{"compound": "(101) face of α-cristobalite (SiO₂) bearing 4.9 single silanols (≡Si–OH) per square nanometre", "system": "reaction O-SiH(OH)2* + H2O → O-Si(OH)3* + H2 (co-reactant's ligand exchange; following O-H* + SiH(NMe2)3 → O-SiH(NMe2)2* + HNMe2 and then O-SiH(NMe2)2* + H2O → O-SiH(NMe2)(OH)* + HNMe2 and then O-SiH(NMe2)(OH)* + H2O → O-SiH(OH)2* + HNMe2; the grafted Si is bonded to one O of the surface), slab area 1.63 nm² per cell", "method": "HSE06-D3(BJ)//r2SCAN+rVV10 with a ωB97M-V cluster correction", "remark": "r2SCAN+rVV10 missed its lab check on barriers; a higher saddle may lie on the way", "Ea (from the adsorbed state) [eV]": 2.04, "saddle-point energy relative to the reactant asymptote [eV]": 1.30, "reverse energy barrier from the product state before desorption [eV]": 2.25}
{"compound": "m-HfO₂", "system": "niobium atom occupying a hafnium lattice site paired with a silicon atom occupying a hafnium lattice site (Nb_Hf–Si_Hf), spin magnetic moments of 1 and 2 μB in charge states 0 and -1, respectively, metastable in charge state -1", "method": "HISS + one-dimensional multiphonon theory with HSE06 coupling", "remark": "such values missed their lab check badly, and real capture can be far faster", "σn(T = 300 K) for direct multiphonon capture of an electron at a defect of charge 0 [cm²]": 7.6e-15}